First-principles data

We ran r2SCAN+rVV10 on orthorhombic Zn5Ba4As4O3 (space group Pmna, no. 53) and found that its enthalpy of formation is -1.45 eV per atom.

We ran a learned potential, on a structure that the potential relaxed and DFT didn't on tetragonal Al9Au2PdBa3 (space group P4/nmm, no. 129) and found that its V_MLIP (MLIP-relaxed geometry, not DFT-relaxed) is 22.29 A^3/atom, its formation energy from a machine-learning potential on its own relaxed structure without DFT relaxation is -0.491 eV per atom and its energy relative to competing phases from a machine-learning potential, on a geometry optimized with the potential but not with DFT is 23 meV atom⁻¹.